Calculated properties

trigonal BaHLuO$_2$ in P3$_2$21
functional: r²SCAN
minimum Lu–O interatomic distance: 2.10 Å
minimum Lu–H interatomic distance: 2.25 Å
minimum Ba–O interatomic distance: 2.72 Å

monoclinic AcK$_2$O$_4$Sr in P2/m
functional: r²SCAN
D(E$_F$): 0.47 per eV per atom

hexagonal InIrMg$_2$ in P6$_3$/mmc
functional: r²SCAN
N_5d(E$_F$) of Ir in states/(eV·Ir atom): 0.47
N_5s(E$_F$) of In in states/(eV·In atom): 0.076
N_5p(E$_F$) of In in states/(eV·In atom): 0.70

orthorhombic Fr$_2$S$_2$Zn in Ibam
functional: r²SCAN + spin-orbit coupling
spin-splitting energy ΔE (VB): 0.00 meV
VB spin-splitting coefficient α: 0.00 eV Å
CB spin splitting: 0.00 meV
conduction band spin splitting parameter α$_c$: 0.00 eV Å

monoclinic C$_2$S$_3$SeY$_6$ in C2/m
functional: r²SCAN
ρλ along the worst axis: 34.6 ×10⁻¹⁶ Ω m²

orthorhombic AlAu$_3$La$_4$ in Pmm2
functional: r²SCAN
elastic tensor component C$_{11}$: 74.1 GPa
elastic tensor component C$_{12}$: 52.9 GPa
elastic tensor component C$_{13}$: 51.9 GPa
elastic tensor component C$_{22}$: 89.3 GPa
elastic tensor component C$_{23}$: 51.0 GPa
elastic tensor component C$_{33}$: 81.4 GPa

tetragonal GaMg$_2$Rh$_4$Si in P4/mmm
functional: r²SCAN
N_4d(E$_F$) of Rh in states/(eV·Rh atom): 0.26
N_4s(E$_F$) of Ga in states/(eV·Ga atom): 0.028
N_4p(E$_F$) of Ga in states/(eV·Ga atom): 0.11
N_3p(E$_F$) of Si in states/(eV·Si atom): 0.12

trigonal AlF$_9$K$_3$Li$_2$ in P$\bar{3}$m1
functional: r²SCAN
400–700 nm absorption cross section per volume of a sphere in water in the small-particle limit: 0.21 μm²/μm³
700–1350 nm absorption cross section per volume of a sphere in water in the small-particle limit: 8.6 μm²/μm³

hexagonal B$_6$Hf$_2$Zr in P6/mmm
functional: r²SCAN
magnitude of e²qQ/h at the Zr site: 17.8 MHz
highest nuclear quadrupole resonance frequency of zirconium: 5.33 MHz

monoclinic AgF$_5$Si in C2/c
functional: r²SCAN + spin-orbit coupling
spin-splitting energy ΔE (VB): 0.00 meV
VB spin-splitting coefficient α: 0.00 eV Å
CB spin splitting: 0.00 meV
conduction band spin splitting parameter α$_c$: 0.00 eV Å

hexagonal Ge$_2$SiTi$_3$Zr$_3$ in P$\bar{6}$2m
functional: r²SCAN
N_4d(E$_F$) of Zr in states/(eV·Zr atom): 0.63
N_3d(E$_F$) of Ti in states/(eV·Ti atom): 0.80
N_4s(E$_F$) of Ge in states/(eV·Ge atom): 0.005
N_4p(E$_F$) of Ge in states/(eV·Ge atom): 0.12
N_3p(E$_F$) of Si in states/(eV·Si atom): 0.034

triclinic C$_7$H$_7$BrN$_2$S in P$\bar{1}$
functional: r²SCAN+rVV10 shifted to the HSE06 gap
refractive index in the long-wavelength limit: 1.84
electronic dielectric constant: 3.40
refractive index at 589 nm: 1.90
birefringence Δn at long wavelengths: 0.338
optical birefringence at 589 nm: 0.385
Abbe number V$_d$: 21

monoclinic Cs$_2$SSe$_2$Sn in C2/m
functional: r²SCAN+rVV10
m*$_h$,b: 0.93 m0
hole eff. mass (8° from ab-plane normal): 4.1 m0
m$_h$ at 8° to [100]: 11 m0

rhombohedral Au$_2$BiGa in R$\bar{3}$m
functional: r²SCAN
minimum Au–Ga interatomic distance: 2.63 Å
minimum Au–Bi interatomic distance: 3.02 Å

tetragonal Al$_2$MnNi$_2$Pt$_2$Ti in P$\bar{4}$m2
functional: r²SCAN
ε$_1$ at 633 nm: 6.7
imaginary part of the dielectric function at 633 nm: 18

NaEr(SO4)2 in P21/m
functional: r²SCAN
remark: 4f levels left out
energy above the convex hull: 0.0 meV per atom
density ρ: 4.23 g cm⁻³
lab value: NaEr(SO4)2 (phase not stated): density 4.16 g/cm³ (X-ray density)

orthorhombic AlNaOSe in Pmc2$_1$
functional: r²SCAN shifted to the HSE06 gap
lowest photon energy with direct absorption coefficient α$_{dir}$ ≥ 1 μm⁻¹: 4.34 eV
computed energy difference ΔE (absorption onset minus band gap): 0.34 eV
lowest photon energy with direct absorption coefficient α$_{dir}$ ≥ 10 μm⁻¹: 5.18 eV
direct-transition absorption coefficient α(589 nm): 0.00 per μm
ideal solar cell efficiency η (thickness L = 0.5 μm, direct absorption): 0.0 %

monoclinic CsH$_2$RbS$_2$ in Pm
functional: r²SCAN+rVV10 shifted to the HSE06 gap
refractive index in the long-wavelength limit: 1.70
electronic dielectric constant: 2.88
refractive index at 589 nm: 1.73
birefringence Δn at long wavelengths: 0.008
optical birefringence at 589 nm: 0.016
Abbe number V$_d$: 27

orthorhombic NaRbS$_3$Ti in Cmcm
functional: r²SCAN+rVV10 shifted to the HSE06 gap
refractive index along the a axis at 589 nm: 2.33
index of refraction along b at a wavelength of 589 nm: 2.37
refractive index at 589 nm for light polarized along c: 2.73

BeCdSi2As4 in I-4
functional: r²SCAN shifted to the HSE06 gap
RI at 589 nm (polarization ⊥ c): 3.73
refractive index at 589 nm for light polarized along c: 3.90

tetragonal Ba$_2$F$_8$LaNa in I$\bar{4}$m2
functional: r²SCAN
average Bader volume per Na atom: 9.7 Å^3
average Bader volume per Ba atom: 23.7 Å^3
average Bader volume per La atom: 18.2 Å^3
average Bader volume per F atom: 16.4 Å^3

rhombohedral O$_{12}$ReSc$_6$ in R$\bar{3}$
functional: r²SCAN
m$_h$ (∥ ab): 44 m0
effective hole mass along the crystallographic c axis: 42 m0

orthorhombic Ag$_2$AsSbSe$_4$ in Imma
functional: r²SCAN
density of states at the Fermi level with spin-orbit coupling: 0.09 per eV per atom

tetragonal ordered Hf$_{0.5}$Ti$_{0.5}$O$_2$ in I4$_1$/a
functional: r²SCAN
remark: elastically unstable
elastic tensor component C$_{11}$: 414 GPa
elastic tensor component C$_{12}$: 176 GPa
elastic tensor component C$_{13}$: 120 GPa
elastic tensor component C$_{33}$: 326 GPa
elastic tensor component C$_{44}$: 35.4 GPa
elastic tensor component C$_{66}$: -50.7 GPa